First-principles data

Q: What does r2SCAN+rVV10 give for the band of the bend of OH bonded to Si (mixed with the Si-O stretch of OH bonded to Si; motion of the slab's own bonds; one mode per cell) at the reacting site before the step O-MoCl3(OH)* + H2O → O-MoCl2(OH)2* + HCl (earlier: MoCl5 binds at O-H and loses Cl as HCl, then H2O replaces the grafted group's Cl with OH, releasing HCl) on α-cristobalite SiO$_{2}$(101) slab bearing 4.9 single silanols (≡Si-OH) per square nanometer of surface (lateral cell size 1.6 nm²)?
A: The proportion of the band due to the named motion is 40 %.